Q: What does DFT-PBEsol give for zinc tungstate (ZnWO4) [P2/c] ((010) plane strained biaxially by +1%) (remark: doubtful)?
A: The harmonic average of the effective mass of holes over crystal directions is 1.554 m₀.

Q: What does DFT (LDA) give for W4Se5Te3 [Cm] (uniaxially strained by +3.6% along [010], zero transverse strain)?
A: The harmonic average of the effective mass of holes over crystal directions is 0.894 m₀.

Task: estimate the DFT (r2SCAN) result for Ba2SnI6 [R-3m] (remark: doubtful).
Answer: harmonic average of the effective mass of holes over crystal directions 1.364 m₀

Q: What does DFT (r2SCAN) give for antipolar orthorhombic zirconia (+1.6% (001) biaxial strain, out-of-plane dimension fixed)?
A: The harmonic average of the effective mass of holes over crystal directions is 2.182 m₀ and the average of the two in-plane principal stresses (tension taken as positive) is 7.764 GPa.

Task: estimate the DFT (r2SCAN) result for Cs2LiTiCl6 [P-3m1].
Answer: harmonic average of the effective mass of holes over crystal directions 3.988 m₀ and maximum local spin moment 0.863 μ_B

Q: What does DFT-PBEsol give for Mg5SSeTe3 [R3m] (+2.4% [1-100] uniaxial strain)?
A: The harmonic average of the effective mass of holes over crystal directions is 0.487 m₀, the E(ε) − E(0) is 2.007 meV/atom and the axial stress under uniaxial loading (tensile positive) is 0.935 GPa.

Task: estimate the DFT-PBEsol result for Ca6W2N6O [R-3].
Answer: harmonic average of the effective mass of holes over crystal directions 0.889 m₀ and median photon energy of the optical transitions 4.865 eV

Q: What does HLE16 give for Cd2Zn2S3Te [R3m]?
A: The harmonic average of the effective mass of holes over crystal directions is 0.451 m₀.

Q: What does MS2 give for BaRhO6Br [P312]?
A: The harmonic average of the effective mass of holes over crystal directions is 2.390 m₀.

Q: What does rVV10 give for C18H12N4 [P-1] (under 1.5 GPa) (remark: doubtful)?
A: The harmonic average of the effective mass of holes over crystal directions is 0.564 m₀.

Q: What does DFT-PBEsol give for TlNO2 [P3121] (+2.4% biaxial strain in the (0001) plane, other dimensions held) (remark: doubtful)?
A: The harmonic average of the effective mass of holes over crystal directions is 1.580 m₀.

Q: What does DFT (r2SCAN) give for MgZn4O5 [Immm] (+2% biaxial strain in the (001) plane) (remark: doubtful)?
A: The harmonic average of the effective mass of holes over crystal directions is 0.894 m₀.

Task: estimate the DFT (r2SCAN) result for WMoO6 [R3m] ((0001) plane strained biaxially by -1.5%) (remark: doubtful).
Answer: harmonic average of the effective mass of holes over crystal directions 1.639 m₀

Q: What does rVV10 give for Pb4H6Cl10Si4 [P-1] (remark: doubtful)?
A: The harmonic average of the effective mass of holes over crystal directions is 4.618 m₀.

Task: estimate the DFT (r2SCAN) result for wolframite InTaO4 [P2/c] (+1% biaxial strain in the (001) plane).
Answer: harmonic average of the effective mass of holes over crystal directions 2.011 m₀, E(ε) − E(0) 2.075 meV/atom and average of the two in-plane principal stresses (tension taken as positive) 2.929 GPa

Task: estimate the DFT (r2SCAN) result for AgAlGeS4 [I-4].
Answer: harmonic average of the effective mass of holes over crystal directions 1.273 m₀, shear modulus (VRH average) 18.74 GPa, VRH-averaged elastic modulus E 48.85 GPa, C11 60.57 GPa and C12 22.43 GPa

Task: estimate the TM result for PtZrSnSe6 [P312].
Answer: harmonic average of the effective mass of holes over crystal directions 0.464 m₀

Q: What does r2SCAN+D3(BJ) give for HP1-silicon disulfide (shear strain of +3.6% between the [010] and [100] directions)?
A: The harmonic average of the effective mass of holes over crystal directions is 1.460 m₀, the E(ε) − E(0) is 1.036 meV/atom and the shear component of the stress tensor is 0.405 GPa.

Task: estimate the DFT (r2SCAN) result for CdTaNO2 [P4mm].
Answer: harmonic average of the effective mass of holes over crystal directions 1.205 m₀

Q: What does DFT-PBEsol give for AgHF2 [P63/mmc] (remark: doubtful)?
A: The harmonic average of the effective mass of holes over crystal directions is 5.333 m₀.

Q: What does DFT (r2SCAN) give for PbCd3S4 [Pm]?
A: The harmonic average of the effective mass of holes over crystal directions is 0.886 m₀ and the median photon energy of the optical transitions is 5.436 eV.

Task: estimate the DFT (r2SCAN) result for gamma-TeO2 [P212121].
Answer: harmonic average of the effective mass of holes over crystal directions 3.532 m₀ and median photon energy of the optical transitions 6.871 eV

Task: estimate the rev-vdW-DF2 result for Bi4As4Se8TeS3 [Pm] (remark: doubtful: the gap is so narrow that the bands may be inverted).
Answer: harmonic average of the effective mass of holes over crystal directions 0.236 m₀

Q: What does rVV10 give for scandium oxybromide (ScOBr) [C2/m] (remark: doubtful)?
A: The harmonic average of the effective mass of holes over crystal directions is 1.316 m₀.